Calculated properties

compound, space group, case, method, formation energy [eV per atom]
Mo₅O₁₄, "P2/m, #10", -, r²SCAN+U, -1.9
aluminum monoselenide, "P6₃/mmc, #194", no spin, r²SCAN+rVV10, -0.8